Within DFT (LDA), VSn₄S₉Se (space group P3m1, trigonal) (+1.2% biaxial strain in the (0001) plane) is found to have a density of states within about 0.4 eV of the Fermi energy of 0.218 states/eV per atom, a spin polarization near the Fermi level of 68.55 % and a maximum local spin moment of 1.148 Bohr magnetons.